Simulation summary

When La_Hf-Y_Hf in ferroelectric orthorhombic hafnium dioxide (charge -1, spin 1/2, about C1 symmetry, nucleus: Hf with 7 O at 2.03 to 2.27 Å, 2.06 Å from the atom with the most spin) is calculated with DD-PBE0 on HSE06 geometries (remark: this charge is never the stable one; the electron may be partly the host's own), the Voronoi spin population of the atom is -0.014 electrons. We ran HSE06 on Sc_Si-V_C in 4H-carborundum (4H polytype, charge -2, spin 1/2, on the hexagonal site of C and the quasi-cubic site of Si, about Cs symmetry, nucleus: Sc with 4 C at 2.18 to 2.95 Å, part of the defect and with the most spin) and found that its Voronoi spin population of the atom is 0.218 electrons, its net s-electron spin within the atom's projector augmented-wave sphere is 0.003 electrons, its PAW-sphere p spin population of the atom is 0.033 electrons and its integrated d spin density inside the atomic PAW sphere is 0.129 electrons.